Crystal; Space group; Functional; Remark; Energy relative to the zinc blende structure [meV/atom]
wurtzite ZnSe; P63mc; WC; doubtful: it includes the strain energy of another functional's geometry; 4.50
SiC (carborundum); P6_3/mmc; PET-OMat-S (machine-learned potential); -; 791.1